Computed values

Crystal	Space group	System	Theory	Remark	Result
amorphous indium gallium oxide with an atomic In:Ga ratio of 1:2	-	O atom (bonded to 2 Ga; 3.58 Å from the defect) at an O vacancy (charge +2; the missing O was bonded to 2 In and 1 Ga; nearest metals In at 2.2 Å, In at 2.3 Å, Ga at 2.8 Å, Ga at 3.3 Å and Ga at 3.5 Å)	LAK on r2SCAN geometries	such values missed their lab check; a learned potential made the glass; includes a lasting rearrangement of the glass	oxygen-17 quadrupolar coupling C_Q 4.63 MHz
amorphous indium gallium oxide with an atomic In:Ga ratio of 1:5	-	O atom (bonded to 1 In and 2 Ga; 2.91 Å from the defect) at an O vacancy (charge +2; the missing O was bonded to 1 In and 2 Ga; nearest metals Ga at 2.1 Å, Ga at 2.4 Å, In at 2.5 Å, Ga at 3.6 Å and Ga at 3.6 Å)	r2SCAN meta-GGA	not checked against measurements; a learned potential made the glass; includes a lasting rearrangement of the glass; without the cell's charged background, about 0.2 eV higher per unit of positive charge; with the core hole its sign may differ	initial-state O 1s core-level binding energy shift relative to the O average in the defect-free film 0.51 eV; O 1s BE shift (initial state only, same atom, defective minus pristine) 0.36 eV
amorphous multicomponent oxide with In, Ga and Zn cations in a mole ratio of 1:2:1	-	O atom (bonded to 2 Ga and 1 Zn; to 3 Ga without the defect; 3.90 Å from the defect) at an O vacancy with one H 2.4 Å away (charge -1; as H on metal; the missing O was bonded to 3 Ga; the metals nearest to the vacant site are Ga at 1.4 Å, Zn at 2.0 Å, Ga at 2.3 Å, Zn at 3.0 Å and Ga at 3.2 Å)	r2SCAN meta-GGA	such values missed their lab check; a learned potential made the glass; metals trap two of the electrons, and in HSE06 such forms are almost never as stable as charge +1	oxygen-17 quadrupolar coupling C_Q 4.42 MHz; EFG tensor asymmetry 0.64
(-111)-oriented monoclinic HfO2 after surface hydroxylation (2.3 × 10¹⁴ terminal and 2.3 × 10¹⁴ bridging OH groups/cm²)	-	Si atom (in I3Si; bonded to 3 I, and to O of the surface) of reacted SiI4 (split into I3Si (on Hf and O) and I (on Hf)), adsorbed at a surface density of 0.76 × 10¹⁴ per cm²	r2SCAN ΔSCF on r2SCAN+rVV10 geometries	its lab check passed, but had no case like this; other products may be lower	Si 2p3/2 BE (vs. E_vac of the adsorbate-free surface, one-point calibration to experiment) 107.80 eV
yttrium in place of an ruthenium atom in amorphous Ru80P20	-	mean value over the sites sampled	PBEsol on r2SCAN geometries	not checked against measurements; a learned potential made the glass; only 1 site gave a value; sites were chosen for an easy hop of the host's atom	Eb(solute–V_Ru), neighbouring pair, positive for attraction 0.56 eV; Em (hop into adjacent Ru vacancy) 0.77 eV
wurtzite ZnO	P63mc, no. 186	gallium-vacancy pair (GaZn–VO), μ_tot(q = +3) = 0 μB, μ_tot(q = +2) = 1 μB, q = +3 in a metastable atomic configuration	HSE06 hybrid DFT	one charge is never the lowest (negative U); the pair isn't bound at some charges	(+3/+2) thermodynamic transition level above the valence band edge 1.16 eV; (+3/+2) thermodynamic transition level below the conduction band edge 1.38 eV
[Ni(NH3)3(H2O)3]³⁺(aq)	-	octahedral structure, 2S + 1 = 2	B3LYP-D4/C-PCM with 12 explicit outer waters	-	⟨r(Ni–NH₃)⟩ 1.936 Å; mean nickel–oxygen distance for inner-sphere water ligands 2.094 Å; no. of H-bonds donated to outer H₂O 12; number of solute–outer water hydrogen bonds with the solute as acceptor 2
La atom dissolved interstitially in amorphous Na2Si2O5	-	electron chemical potential at midgap	PBEsol on r2SCAN geometries	not checked against measurements; a learned potential made the glass	lowest-energy charge state 3 e
amorphous gallium zinc oxide with an atomic Ga:Zn ratio of 1:2	-	Zn atom (bonded to 4 O; 3.96 Å from the defect) at an O vacancy with one H 3.8 Å away (charge -1; as H on metal; the missing O was bonded to 2 Ga and 1 Zn; the metals nearest to the vacant site are Zn at 1.7 Å, Ga at 1.8 Å, Zn at 2.1 Å, Zn at 2.4 Å and Zn at 2.8 Å)	LAK on r2SCAN geometries	such values missed their lab check; a learned potential made the glass; metals trap two of the electrons, and in HSE06 such forms are almost never as stable as charge +1	electric quadrupole interaction constant C_Q(⁶⁷Zn) 16.1 MHz
oxygen interstitial (O_i) in low-density amorphous InGaZnO4, density 5.24 g/cc	-	at a site where it rests at charge 0 as a peroxide ion, with O bonded to Ga at 1.94 Å, Ga at 1.97 Å, and O bonded to Zn at 1.97 Å, In at 2.34 Å, Fermi level at the conduction band minimum, against ½O2	HSE06 (relaxed in HSE06)	a learned potential made the glass; not checked against measurements, and a related check on crystals missed; one site in one model; a lower form exists; includes a lasting rearrangement of the glass	formation energy in charge state -2 -0.91 eV
Au	Fm-3m, no. 225	vacancy-mediated gallium diffusion on the gold sublattice, path: the lowest for long-range travel	DFT (PBEsol)	a rival form or path lies close; this method missed its lab check	lowest principal component of the activation elastic dipole tensor, transition state minus the orientation average of the ground state (positive if the crystal expands) 0.5 eV; intermediate principal component of the activation elastic dipole, saddle point minus orientation-averaged ground state (positive if it expands the crystal) 1.0 eV; largest eigenvalue of ΔPij = Pij(saddle) − ⟨Pij(ground state)⟩ averaged over orientations (positive for lattice expansion) 5.5 eV
SnO2 (P42/mnm) with a substitutional tellurium concentration of 1.1×10²¹ cm⁻³ (4.17% of the tin positions)	-	periodically repeated neutral dopants, lattice constants fixed at the undoped r2SCAN values, no SOC	HSE06 on r2SCAN geometries	not checked against measurements	centroid of the Te p resonance in the conduction band relative to E_VBM 6.18 eV; bottom of the Te p level in the conduction band (above the valence band edge) 6.06 eV; Te p level top in the CB, measured from the VBM 6.30 eV; electron occupancy of the resonant Te p level in the conduction band 0.0 %; share on Te of the Te p level in the conduction band 33 %
amorphous multicomponent oxide with In, Ga and Zn cations in a mole ratio of 2:1:3	-	Zn atom (bonded to 5 O at 1.95 to 2.50 Å), sample 4, generated by quenching, no defect introduced	r2SCAN meta-GGA	such values missed their lab check; a learned potential made the glass	electric quadrupole interaction constant C_Q(⁶⁷Zn) 17.6 MHz; EFG tensor asymmetry 0.55
the reaction Co(acac)3* → Co(acac)2* + acac* on Al/Co-terminated CoAl(110)	-	acac: acetylacetonate	harmonic transition-state theory on rev-vdW-DF2	this method missed its lab check on barriers; the program warned about an electronic state; DFT didn't follow the whole path	log10 of the site-normalized backward rate constant in s⁻¹ at unit coverages, 300 °C -5.9
amorphous multicomponent oxide with In, Ga and Zn cations in a mole ratio of 4:1:1	-	O atom (bonded to 2 In and 1 Ga; 3.98 Å from the defect) at an O vacancy holding one H (charge +1; as H on metal; the missing O was bonded to 4 In; nearest metals In at 2.1 Å, In at 2.2 Å, In at 2.3 Å, In at 2.8 Å and In at 3.8 Å)	r2SCAN meta-GGA	such values missed their lab check; a learned potential made the glass	oxygen-17 quadrupolar coupling C_Q 5.35 MHz; EFG tensor asymmetry 0.36
(0001) surface of β-Si3N4 bearing 6.0 NH2 and 6.0 NH per square nanometer	-	band of the antisymmetric Si-C stretch of CH3 bonded to Si (mixed with the rock of CH3 bonded to Si; skeletal bend at Si bonded to two C and two N; the higher in wavenumber of 2 such; one mode per cell) at the reacting site after the step N-H* + SiMe3(NMe2) → N-SiMe2(NMe2)* + CH4, 1.5 nm² surface cell	DFT (PBEsol)	not checked against measurements; the product may have lower forms; rough, from few k-points	integrated IR absorption intensity per cell, summed over both in-plane polarisations 140 km/mol
amorphous In-Ga-Zn oxide (In:Ga:Zn = 2:3:1)	-	In atom (bonded to 5 O; to 6 O without the defect; 3.72 Å from the defect) at an O vacancy holding one H (charge +1; as H on metal; the missing O was bonded to 1 In, 2 Ga and 1 Zn; nearest metals Ga at 1.8 Å, Zn at 2.2 Å, In at 2.4 Å, Ga at 3.1 Å and Zn at 3.5 Å)	HSE06 on r2SCAN geometries	such values missed their lab check, which had only other elements; a learned potential made the glass; includes a lasting rearrangement of the glass	C_Q(¹¹⁵In) 150 MHz
the gas-phase oxidative addition Ir(acac) + CH4 → IrH(acac)(CH3)	-	acac: acetylacetonate	PBE0-D3(BJ)//ωB97X-D3(BJ)	the same calculation in ωB97M-V missed its lab check on transition metals' reaction enthalpies	H(products) − H(reactants) at 298 K -142.2 kJ/mol
tetragonal SrTiO3	I4/mcm	Ru on Ti's site, charge +2, spin 1, about C1 symmetry, nucleus: Sr with 12 O at 2.65 to 2.86 Å, 3.4 Å from the atom with the most spin	HSE06 hybrid DFT	some of the distortion may be the host's own; the isotropic part lacks core polarization	⁸⁷Sr hyperfine principal value A1 (ordered by increasing magnitude) -0.51 MHz; ⁸⁷Sr principal hyperfine coupling constant of intermediate magnitude -0.62 MHz; ⁸⁷Sr A-tensor principal value A3 (ordered by increasing magnitude) -1.12 MHz
hydrogenated amorphous Si network (H12Si108) in which 10% of the atoms are H	-	reaction Si-H + HBr → Si-Br + H2 of one molecule with one Si-H bond, at one 1.49 Å bond picked for a low transition state, with the attacked Si bonded to H at 1.49, Si at 2.37, Si at 2.42 and Si at 2.48 Å, and the leaving H to 1 Si, in the product	r2SCAN+rVV10	a learned potential made the glass	separation between the Si under attack and the incoming molecule's Br 2.27 Å
bare rutile SnO2(110)	-	F atom (in F5Mo; bonded to Mo; F-Mo 1.82 Å; one of 3 alike) of reacted MoF6 (split into F5Mo (on O and Sn) and F (on Sn)), coverage 0.78 per nm²	HSE06 ΔSCF on r2SCAN+rVV10 geometries	not checked against measurements; other products may be lower; less sure, as electrons probably drifted into a level that the hole pulls down	EB(F 1s) − EB(F 1s, F bonded to Mo in MoF6 gas) -1.10 eV
theta-Al2O3	-	hydrogen interstitial (H_i), charge +1, Cs symmetry, local vibrational mode: the highest of 2, mainly a stretch of O-H	r2SCAN meta-GGA	-	H→D isotope shift of the defect's harmonic vibrational frequency -981.5 1/cm; harmonic H/D frequency ratio with the defect's H replaced by D 1.376; harmonic isotopic shift on replacing ¹⁶O with ¹⁸O at a site 0.97 Å from the defect's H -10.9 1/cm
2 H added to a regular Si-Si bond near the interface of SiO2 on Si-strained Si0.75Ge0.25(001)	-	1.6 Å deep in Si0.75Ge0.25, measured from interface 1	TASK	one site in one model; one charge is only metastable; the defect moves or rebonds away from this site; includes a wider rearrangement of the stack; its depth differs with its charge; the same calculation in HSE06 missed its lab check	energy of the +1/0 transition level relative to the valence-band edge of Si0.75Ge0.25 -0.89 eV
gaseous B(PH3)	-	name: (phosphine)boron	G0W0@ωB97X-D3(BJ)//ωB97X-D3(BJ)	not checked against measurements; a ground state's spin is unsure	binding energy of occupied level 7, counted from the highest, with levels of like energy grouped 15.3 eV; binding energy of occupied level 8, counted from the highest, with levels of like energy grouped 15.7 eV; binding energy of occupied level 9, counted from the highest, with levels of like energy grouped 22.3 eV
zinc at the Σ5 (310)[001] symmetric tilt grain boundary in fcc iridium	-	1 solute atom per 0.94 nm²	DFT (PBEsol)	the same calculation in r2SCAN missed its lab check	minimum segregation energy over all sites, relative to a substitutional site in bulk Ir (negative if bound) -0.36 eV
α-In2Se3-type In2S3 bilayer with AbBcA BaCcB stacking and the fourfold-coordinated cations of both layers away from the interface	-	out-of-plane pressure of 1 GPa, stacking labeled bottom to top, anions in uppercase	optB86b-vdW	not checked against measurements; a layer's own planes slip at some shifts, so it may keep its form only by symmetry	VB edge position relative to E_vac on the upper side -5.495 eV; conduction band edge Ec relative to the vacuum level on the upper side -4.649 eV
hydroxylated m-ZrO2(-111) with 4.5 bridging OH groups per nm²	-	reaction O-H* + O-ZrBr3* → (O)2ZrBr2* + HBr (later ligand exchange; following O-H* + ZrBr4 → O-ZrBr3* + HBr; the grafted Zr is bonded to two O and one OH of the surface), 1.33 nm² supercell	r2SCAN+rVV10	the saddle may be that of another motion	ΔZPE of the activation barrier (from an intermediate) -0.12 eV
Si dangling bond with two Ge back bonds and one Si back bond near the interface between a HfO2/SiO2 stack and Si0.75Ge0.25(001) strained to the Si lattice constant	-	0.6 Å into the Si0.75Ge0.25 from interface 4, the lower (001) face of Si0.75Ge0.25 against SiO2, total charge 0, reaction: Si• + HF → Si-F + H	HISS	one path at one site in one model; not checked against measurements	E(separated products) − E(separated reactants) 0.46 eV
layered hexagonal (held flat) ZnO with Be on 25% of the cation sites	-	clamped to the wurtzite phase's (0001) plane at +3% biaxial strain, one quasi-random Zn36Be12O48 cell	r2SCAN+rVV10	not checked against measurements	energy above the wurtzite film 156.3 meV per formula unit
surface reaction CH3CH(CH3)OH* → CH3CH(CH3)O* + H* on the (110) face of molybdenum with 1.1 preadsorbed C6H5CH3 per nm²	-	supercell area of 1.75 nm²	r2SCAN+rVV10//rev-vdW-DF2	the same calculation in rev-vdW-DF2 missed its lab check on clean surfaces' barriers; any barrier to entering the layer is left out	apparent activation energy relative to the gas-phase reactant -0.81 eV
wurtzite GaN	-	iridium interstitial (Ir_i), charge +2, spin 1/2, about Cs symmetry, nucleus: N with 1 Ir at 1.74 Å and 2 Ga at 1.90 to 2.12 Å, 1.74 Å from the atom with the most spin	PBEsol on HSE06 geometries	this charge is never the stable one	isotropic part of the nitrogen-14 hyperfine tensor 8.20 MHz; ¹⁴N dipolar HFCC A_dip (A∥ = A_iso + 2A_dip) 14.6 MHz; Voronoi atomic spin population ρ 0.292 electrons
SiCl2I on the Si/Ti-terminated (0001) surface of Ti5Si3	-	-	rev-vdW-DF2	this method missed its lab check; the program warned about an electronic state	formation energy ΔEf with respect to gaseous HCl, SiH4, HI and H2 -5.26 eV